LAK on r2SCAN geometries predicts that an O atom (bonded to 3 Ga and 1 Zn at 1.87 to 2.23 Å) in a-Ga-Zn-O (cation ratio Ga:Zn = 1:2) (defect-free, melt-quenched sample 6) (remark: such values missed their lab check; a learned potential made the glass) has a ¹⁷O quadrupolar coupling constant C_Q of 3.38 MHz.
r2SCAN gives an O atom (bonded to 3 Ga; 1.94 Å from the defect) at interstitial H (charge +1; as a hydroxyl; nearest metals Ga at 2.4 Å, Ga at 2.6 Å, In at 2.7 Å, Ga at 2.8 Å and Ga at 3.0 Å) in amorphous In-Ga-Zn-O (In:Ga:Zn = 2:3:1) (remark: such values missed their lab check; a learned potential made the glass) a ¹⁷O quadrupolar coupling constant C_Q of 4.62 MHz and a η (EFG) of 0.54.
r2SCAN predicts that an O atom (bonded to 1 In and 3 Zn; 2.59 Å from the defect) at interstitial H (charge -1; as H on metal; nearest metals In at 1.8 Å, Zn at 1.8 Å, Zn at 2.8 Å, Zn at 2.9 Å and Zn at 3.0 Å) in amorphous In-Zn oxide (In:Zn = 1:5) (remark: such values missed their lab check; a learned potential made the glass; usually not the lowest form at this charge) has a ¹⁷O quadrupolar coupling constant C_Q of -1.99 MHz and a η (EFG) of 0.75.
LAK on r2SCAN geometries predicts that an O atom (bonded to 3 In and 1 Zn; 3.58 Å from the defect) at an O vacancy with one H 4.0 Å away (charge -1; as H on metal; the missing O was bonded to 2 In and 2 Zn; the metals nearest to the vacant site are Ga at 1.6 Å, In at 1.6 Å, Zn at 2.1 Å, Ga at 3.2 Å and Zn at 3.4 Å) in amorphous In-Ga-Zn-O (In:Ga:Zn = 3:1:1) (remark: such values missed their lab check; a learned potential made the glass; it may ionize in a larger cell; metals trap two of the electrons, and in HSE06 such forms are almost never as stable as charge +1) has a ¹⁷O quadrupolar coupling constant C_Q of 1.90 MHz.
HSE06 on r2SCAN geometries predicts that an O atom (bonded to 1 In, 2 Ga and 1 Zn; 3.20 Å from the defect) at an O vacancy holding one H (charge -1; as H on metal; the missing O was bonded to 1 In, 1 Ga and 1 Zn; nearest metals Ga at 1.7 Å, Zn at 1.7 Å, In at 2.4 Å, Ga at 2.6 Å and In at 2.9 Å) in InGaZnO₄ in the amorphous phase (remark: such values missed their lab check; a learned potential made the glass; it may ionize in a larger cell; metals trap two of the electrons, and in HSE06 such forms are almost never as stable as charge +1) has a ¹⁷O quadrupolar coupling constant C_Q of 3.50 MHz.
LAK on r2SCAN geometries predicts that an O atom (bonded to 3 In and 1 Zn; 3.56 Å from the defect) at interstitial H (charge +1; as a hydroxyl; nearest metals Ga at 2.7 Å, In at 2.7 Å, In at 2.8 Å, In at 2.9 Å and In at 3.0 Å) in amorphous In-Ga-Zn oxide (In:Ga:Zn = 4:1:1) (remark: such values missed their lab check; a learned potential made the glass; includes a lasting rearrangement of the glass) has a ¹⁷O quadrupolar coupling constant C_Q of -2.05 MHz.
LAK on r2SCAN geometries gives an O atom (bonded to 2 In and 1 Zn at 1.91 to 2.08 Å) in amorphous In-Ga-Zn-O (In:Ga:Zn = 2:1:2) (defect-free, melt-quenched sample 5) (remark: such values missed their lab check; a learned potential made the glass) a ¹⁷O quadrupolar coupling constant C_Q of 4.43 MHz.
LAK on r2SCAN geometries predicts that an O atom (bonded to 3 In and 1 Ga; 3.74 Å from the defect) at an O vacancy (charge 0; the missing O was bonded to 3 In and 1 Ga; nearest metals Ga at 1.6 Å, In at 2.1 Å, In at 2.6 Å, In at 2.6 Å and Ga at 3.6 Å) in a-In-Ga-O (cation ratio In:Ga = 1:1) (remark: such values missed their lab check; a learned potential made the glass) has a ¹⁷O quadrupolar coupling constant C_Q of -1.52 MHz.
r2SCAN gives an O atom (bonded to 4 In; to 3 In and 1 Ga without the defect; 3.39 Å from the defect) at an O vacancy with one H 2.5 Å away (charge -1; as H on metal; the missing O was bonded to 3 In and 1 Ga; the metals nearest to the vacant site are Ga at 1.6 Å, In at 2.1 Å, In at 2.2 Å, In at 2.4 Å and In at 3.6 Å) in amorphous In-Ga-Zn oxide (In:Ga:Zn = 10:1:1) (remark: such values missed their lab check; a learned potential made the glass; the structure isn't a minimum in HSE06; metals trap two of the electrons, and in HSE06 such forms are almost never as stable as charge +1) a ¹⁷O quadrupolar coupling constant C_Q of -1.92 MHz and a η (EFG) of 0.40.
HSE06 on r2SCAN geometries gives an O atom (bonded to 3 In and 1 Ga; to 2 In and 1 Zn without the defect; 3.96 Å from the defect) at an O vacancy (charge +2; the missing O was bonded to 1 In and 2 Ga; nearest metals In at 1.9 Å, Ga at 2.2 Å, Ga at 2.7 Å, Ga at 3.4 Å and Ga at 3.5 Å) in amorphous In-Ga-Zn-O (In:Ga:Zn = 3:2:1) (remark: such values missed their lab check; a learned potential made the glass; includes a lasting rearrangement of the glass; the sign means little, as η is near 1) a ¹⁷O quadrupolar coupling constant C_Q of 2.22 MHz.
r2SCAN gives an O atom (neighbours Ga at 1.86 Å (which has 5 O), Ga at 1.87 Å (4 O), Zn at 1.94 Å (3 O); 2.48 Å from the defect) at an O vacancy with one H 2.8 Å away (charge -1; as H on metal; the missing O was bonded to 2 Ga and 1 Zn; the metals nearest to the vacant site are Ga at 1.5 Å, Ga at 1.5 Å, Zn at 2.6 Å, Ga at 3.5 Å and Zn at 3.5 Å) in a-Ga-Zn-O (cation ratio Ga:Zn = 2:1) (remark: such values missed their lab check; a learned potential made the glass; metals trap two of the electrons) a ¹⁷O quadrupolar coupling constant C_Q of 5.06 MHz and a η (EFG) of 0.59.
r2SCAN predicts that an O atom (bonded to 3 In and 2 Zn; 3.07 Å from the defect) at an O vacancy (charge +2; the missing O was bonded to 3 In and 1 Zn; nearest metals Zn at 2.0 Å, In at 2.4 Å, In at 2.5 Å, In at 2.6 Å and In at 3.3 Å) in a-In-Zn-O (cation ratio In:Zn = 2:1) (remark: such values missed their lab check; a learned potential made the glass) has a ¹⁷O quadrupolar coupling constant C_Q of -2.51 MHz and a η (EFG) of 0.71.
LAK on r2SCAN geometries gives an O atom (bonded to 1 Ga and 2 Zn; 3.17 Å from the defect) at interstitial H (charge -1; as H on metal; nearest metals Zn at 1.6 Å, Zn at 1.9 Å, Zn at 2.7 Å, Ga at 2.9 Å and Zn at 3.3 Å) in amorphous In-Ga-Zn-O (In:Ga:Zn = 1:3:6) (remark: such values missed their lab check; a learned potential made the glass; usually not the lowest form at this charge; includes a lasting rearrangement of the glass) a ¹⁷O quadrupolar coupling constant C_Q of 5.05 MHz.
r2SCAN gives an O atom (bonded to 3 Ga; 2.69 Å from the defect) at an O vacancy holding one H (charge +1; as H on metal; the missing O was bonded to 3 Ga; nearest metals Ga at 1.7 Å, Ga at 1.9 Å, Ga at 2.3 Å, Ga at 3.0 Å and Ga at 3.7 Å) in amorphous Ga2O3 (remark: such values missed their lab check; a learned potential made the glass) a ¹⁷O quadrupolar coupling constant C_Q of 5.88 MHz and a η (EFG) of 0.23.
HSE06 on r2SCAN geometries gives an O atom (bonded to 1 In, 1 Ga and 1 Zn; 2.40 Å from the defect) at interstitial H (charge +1; as a hydroxyl; nearest metals In at 2.6 Å, Zn at 2.7 Å, In at 2.8 Å, Zn at 2.9 Å and In at 3.0 Å) in amorphous In-Ga-Zn-O (In:Ga:Zn = 1:2:1) (remark: such values missed their lab check; a learned potential made the glass; the sign means little, as η is near 1) a ¹⁷O quadrupolar coupling constant C_Q of -3.55 MHz.
r2SCAN with semicore states predicts that an O atom (bonded to 1 In and 2 Ga at 1.89 to 2.18 Å) in a-In-Ga-O (cation ratio In:Ga = 1:5) (defect-free, melt-quenched sample 4) (remark: such values missed their lab check; a learned potential made the glass) has a ¹⁷O quadrupolar coupling constant C_Q of 5.09 MHz.
r2SCAN with semicore states predicts that an O atom (bonded to 4 In at 2.11 to 2.43 Å) in In₂O₃ in the amorphous phase (defect-free, melt-quenched sample 7) (remark: such values missed their lab check; a learned potential made the glass) has a ¹⁷O quadrupolar coupling constant C_Q of -2.21 MHz.
r2SCAN predicts that an O atom (bonded to 3 In and 1 Zn; 3.87 Å from the defect) at an O vacancy (charge 0; the missing O was bonded to 1 In and 3 Zn; nearest metals In at 1.9 Å, Zn at 2.0 Å, Zn at 2.3 Å, Zn at 2.4 Å and In at 2.9 Å) in amorphous In-Zn oxide (In:Zn = 1:1) (remark: such values missed their lab check; a learned potential made the glass; it may ionize in a larger cell) has a ¹⁷O quadrupolar coupling constant C_Q of -3.10 MHz and a η (EFG) of 0.89.
r2SCAN gives an O atom (bonded to 2 In, 1 Ga and 1 Zn; 3.10 Å from the defect) at an O vacancy (charge 0; the missing O was bonded to 1 In, 1 Ga and 1 Zn; nearest metals Ga at 1.7 Å, Zn at 1.7 Å, In at 2.2 Å, In at 3.0 Å and Zn at 3.3 Å) in amorphous In-Ga-Zn-O (In:Ga:Zn = 2:1:3) (remark: such values missed their lab check; a learned potential made the glass) a ¹⁷O quadrupolar coupling constant C_Q of -1.44 MHz and a η (EFG) of 0.68.
HSE06 on r2SCAN geometries gives an O atom (bonded to 3 Ga and 1 Zn; 3.72 Å from the defect) at an O vacancy (charge +2; the missing O was bonded to 3 Ga; nearest metals Ga at 1.7 Å, Ga at 2.4 Å, Ga at 2.7 Å, Ga at 2.9 Å and Ga at 3.2 Å) in a-Ga-Zn-O (cation ratio Ga:Zn = 5:1) (remark: such values missed their lab check; a learned potential made the glass) a ¹⁷O quadrupolar coupling constant C_Q of 2.83 MHz.
LAK on r2SCAN geometries gives an O atom (bonded to 2 In and 1 Ga at 1.80 to 2.30 Å) in amorphous In-Ga oxide (In:Ga = 3:1) (defect-free, quenched sample 5) (remark: such values missed their lab check; a learned potential made the glass) a ¹⁷O quadrupolar coupling constant C_Q of 3.92 MHz.
LAK on r2SCAN geometries predicts that an O atom (bonded to 2 In and 1 Ga; 3.13 Å from the defect) at an O vacancy (charge +2; the missing O was bonded to 1 In and 2 Ga; nearest metals Ga at 1.8 Å, In at 2.1 Å, Ga at 2.6 Å, Ga at 3.2 Å and In at 3.3 Å) in a-In-Ga-O (cation ratio In:Ga = 1:2) (remark: such values missed their lab check; a learned potential made the glass; includes a lasting rearrangement of the glass) has a ¹⁷O quadrupolar coupling constant C_Q of 4.93 MHz.
HSE06 on r2SCAN geometries gives an O atom (bonded to 1 In, 1 Ga and 1 Zn; 3.23 Å from the defect) at an O vacancy holding one H (charge +1; as H on metal; the missing O was bonded to 2 In and 2 Zn; nearest metals In at 1.9 Å, Zn at 2.0 Å, Zn at 2.2 Å, In at 3.0 Å and Ga at 3.0 Å) in amorphous In-Ga-Zn-O (In:Ga:Zn = 1:1:4) (remark: such values missed their lab check; a learned potential made the glass) a ¹⁷O quadrupolar coupling constant C_Q of 3.85 MHz.
HSE06 on r2SCAN geometries gives an O atom (bonded to 3 In and 1 Zn; 3.23 Å from the defect) at interstitial H (charge +1; as a hydroxyl; nearest metals Zn at 2.2 Å, Zn at 2.5 Å, In at 2.6 Å, In at 2.6 Å and In at 2.8 Å) in amorphous In-Zn oxide (In:Zn = 1:2) (remark: such values missed their lab check; a learned potential made the glass) a ¹⁷O quadrupolar coupling constant C_Q of -2.09 MHz.